{"formula": "Mg2Hg3ZnTe6", "sg": "Cm", "xc": "LDA", "crystallographic density Dx [g/cm^3]": 6.402, "mean distance to the closest neighbouring atom [Å]": 2.700, "a-axis lattice constant [Å]": 7.752, "cell length b [Å]": 13.44, "c [Å]": 7.375, "∠(a, c) of the conventional cell [deg]": 90.09}
{"formula": "Al3GaAs3Sb", "sg": "Pm", "xc": "r²SCAN", "crystallographic density Dx [g/cm^3]": 4.236, "mean distance to the closest neighbouring atom [Å]": 2.484, "a-axis lattice constant [Å]": 5.785, "cell length b [Å]": 4.103, "c [Å]": 8.212, "∠(a, c) of the conventional cell [deg]": 90.07}
{"formula": "Ba3Sr", "sg": "Fm-3m", "xc": "PBEsol", "crystallographic density Dx [g/cm^3]": 3.670, "mean distance to the closest neighbouring atom [Å]": 4.187, "a-axis lattice constant [Å]": 9.670, "average distance from Sr to its 8 nearest neighbors [Å]": 4.187, "average distance from Ba to its 8 nearest neighbors [Å]": 4.187}
{"formula": "Si4C3Sn", "sg": "P3m1", "xc": "PBEsol", "crystallographic density Dx [g/cm^3]": 4.021, "mean distance to the closest neighbouring atom [Å]": 1.953, "a-axis lattice constant [Å]": 3.342, "c [Å]": 11.40, "average distance from C to its 4 nearest neighbors [Å]": 2.027}
{"formula": "Si3Ge", "sg": "P-4m2", "xc": "PBE", "crystallographic density Dx [g/cm^3]": 3.080, "mean distance to the closest neighbouring atom [Å]": 2.385, "average distance from Ge to its 4 nearest neighbors [Å]": 2.414, "average distance from Si to its 4 nearest neighbors [Å]": 2.389}
{"formula": "CoFe", "sg": "R-3m", "measured": "CoFe (phase not stated): density = 8031 kg/m³", "xc": "PBE", "crystallographic density Dx [g/cm^3]": 8.304, "mean distance to the closest neighbouring atom [Å]": 2.461, "average distance from Fe to its 8 nearest neighbors [Å]": 2.461}
{"formula": "Ag2MgGeTeS3", "sg": "Cc", "xc": "PBEsol", "crystallographic density Dx [g/cm^3]": 4.754, "mean distance to the closest neighbouring atom [Å]": 2.371, "a-axis lattice constant [Å]": 11.10, "cell length b [Å]": 8.145, "c [Å]": 8.293, "∠(a, c) of the conventional cell [deg]": 90.89}
{"formula": "BiAs3SeTe5", "sg": "Cm", "xc": "PBE+D3(BJ)", "crystallographic density Dx [g/cm^3]": 6.809, "mean distance to the closest neighbouring atom [Å]": 2.783, "a-axis lattice constant [Å]": 19.58, "cell length b [Å]": 4.089, "c [Å]": 7.064, "∠(a, c) of the conventional cell [deg]": 97.14}
{"formula": "Ta2NbC3", "sg": "C2/m", "xc": "r²SCAN", "crystallographic density Dx [g/cm^3]": 12.14, "mean distance to the closest neighbouring atom [Å]": 2.223, "a-axis lattice constant [Å]": 13.79, "cell length b [Å]": 3.162, "c [Å]": 6.327, "∠(a, c) of the conventional cell [deg]": 103.3}
{"formula": "Li4TaBiNbVO12", "sg": "R3", "xc": "PBEsol", "crystallographic density Dx [g/cm^3]": 6.007, "mean distance to the closest neighbouring atom [Å]": 1.908, "a-axis lattice constant [Å]": 5.127, "c [Å]": 27.44, "average distance from Nb to its 6 nearest neighbors [Å]": 1.996, "average distance from V to its 6 nearest neighbors [Å]": 1.892}
{"formula": "BaSrHf2O6", "sg": "Cmmm", "xc": "PBE", "crystallographic density Dx [g/cm^3]": 7.805, "mean distance to the closest neighbouring atom [Å]": 2.227, "a-axis lattice constant [Å]": 8.284, "cell length b [Å]": 8.329, "c [Å]": 4.181, "average distance from Sr to its 8 nearest neighbors [Å]": 2.850}
{"formula": "Al2InGaN4", "sg": "Pm", "xc": "PBE", "crystallographic density Dx [g/cm^3]": 5.031, "mean distance to the closest neighbouring atom [Å]": 1.937, "a-axis lattice constant [Å]": 5.288, "cell length b [Å]": 3.247, "c [Å]": 5.661, "∠(a, c) of the conventional cell [deg]": 90.31}
{"formula": "W2NbMoGe2Si6", "sg": "Pm", "xc": "PBEsol", "crystallographic density Dx [g/cm^3]": 8.595, "mean distance to the closest neighbouring atom [Å]": 2.619, "a-axis lattice constant [Å]": 6.490, "cell length b [Å]": 3.236, "c [Å]": 8.006, "∠(a, c) of the conventional cell [deg]": 90.01}
{"formula": "Rh3Co2Ru7", "sg": "P-62m", "xc": "PBEsol", "crystallographic density Dx [g/cm^3]": 12.20, "mean distance to the closest neighbouring atom [Å]": 2.565, "a-axis lattice constant [Å]": 4.607, "c [Å]": 8.398, "average distance from Co to its 12 nearest neighbors [Å]": 2.596, "average distance from Ru to its 12 nearest neighbors [Å]": 2.628}
{"formula": "Al2InF9", "sg": "P-3m1", "xc": "PBEsol", "crystallographic density Dx [g/cm^3]": 3.461, "mean distance to the closest neighbouring atom [Å]": 1.829, "a-axis lattice constant [Å]": 5.319, "c [Å]": 6.653, "average distance from Al to its 6 nearest neighbors [Å]": 1.814, "average distance from In to its 6 nearest neighbors [Å]": 2.057}
{"formula": "InAlAsP", "sg": "Cm", "xc": "r²SCAN", "crystallographic density Dx [g/cm^3]": 4.253, "mean distance to the closest neighbouring atom [Å]": 2.437, "a-axis lattice constant [Å]": 21.25, "cell length b [Å]": 4.078, "c [Å]": 6.697, "∠(a, c) of the conventional cell [deg]": 90.20}